alpha-Al2O3 (R-3c, No. 167), phosphorus interstitial, charge -1; hybrid DFT (HSE06); distance from P to Al (the 3rd nearest Al) 2.21 Å; stretching force constant between P and Al (the 3rd nearest Al) 10.0 eV/Å²; distance from P to Al (the 4th nearest Al) 2.21 Å; stretching force constant between P and Al (the 4th nearest Al) 12.4 eV/Å²